Calculated properties

Q: What does PBEsol on HSE06 bands + SOC give for Mg2SSe [R-3m]?
A: The one-third of the trace of the electron mobility tensor at room temperature is 138.5 cm² V⁻¹ s⁻¹, the basal-plane component of the electron mobility tensor at room temperature is 139.2 cm² V⁻¹ s⁻¹, the μn (∥ c, T = 300 K) is 137.2 cm² V⁻¹ s⁻¹, the one-third of the trace of the hole mobility tensor at room temperature is 34.49 cm² V⁻¹ s⁻¹, the hole mobility within the (001) plane at room temperature is 48.72 cm² V⁻¹ s⁻¹ and the hole mobility μh along [001] at room temperature is 6.037 cm² V⁻¹ s⁻¹.

Task: estimate the PBEsol on HSE06 bands + SOC result for Ag2CaSnS4 [I-42m] (remark: doubtful).
Answer: one-third of the trace of the electron mobility tensor at room temperature 179.6 cm² V⁻¹ s⁻¹, basal-plane component of the electron mobility tensor at room temperature 179.8 cm² V⁻¹ s⁻¹, μn (∥ c, T = 300 K) 179.2 cm² V⁻¹ s⁻¹, one-third of the trace of the hole mobility tensor at room temperature 12.88 cm² V⁻¹ s⁻¹, hole mobility within the (001) plane at room temperature 13.66 cm² V⁻¹ s⁻¹ and hole mobility μh along [001] at room temperature 11.32 cm² V⁻¹ s⁻¹